Computed values

GaPOS3 [P1, #1], under uniaxial strain of +1.2% in the [001] direction | r2SCAN+rVV10 | volume: 20.6 Å³/atom
HfAuZn2 [F-43m, #216], at the lattice parameters of HfPdZn2 | HSE06 | theoretical band gap: 0.00 eV